Co(0001) with adsorbed Co(PF₃)₂ was studied in rev-vdW-DF2 (remark: a bond is so stretched that an adsorbate may be little more than its pieces; a ligand is bound by another atom than usual), where its shortest bond between an Co atom of the adsorbate and an Co atom of the surface equals 2.22 Å, its minimum bond length from adsorbed-species phosphorus to surface cobalt equals 2.05 Å and its longest F–P bond in the adsorbed species equals 1.65 Å.
Mo(110) with adsorbed CH₃C(CH₂)(CH₃)NH₂ was studied in rev-vdW-DF2, where its minimum bond length from adsorbed-species carbon to surface molybdenum equals 2.29 Å, its minimum bond length from adsorbed-species hydrogen to surface molybdenum equals 2.06 Å, its minimum bond length from adsorbed-species nitrogen to surface molybdenum equals 2.27 Å, its C–H bond length in the adsorbate equals 1.15 Å, its largest C-C bond length inside the adsorbate equals 1.55 Å and its C–N bond length in the adsorbate equals 1.51 Å.
An O atom (bonded to 2 In and 1 Ga; 3.01 Å from the defect) at an O vacancy (charge 0; the missing O was bonded to 2 In and 1 Ga; nearest metals Ga at 1.6 Å, In at 1.8 Å, In at 2.4 Å, Ga at 3.4 Å and In at 3.6 Å) in amorphous InGaZnO4 of low density (4.75 g/cm³) was studied in HSE06 on r2SCAN geometries (remark: such values missed their lab check; a learned potential made the glass), where its ¹⁷O quadrupole coupling C_Q (eQV_zz/h) equals 5.05 MHz.
the gas-phase dissociative ionization e⁻ + c-C4H2F4 → C4H2F3 (SMILES F[C]1C=CC1(F)F) + F⁺ + 2 e⁻ (parent molecule: 3,3,4,4-tetrafluorocyclobutene) was studied in r2SCAN-D4//ωB97X-D3(BJ), where its thermodynamic energy threshold E_thr at 0 K equals 22.20 eV.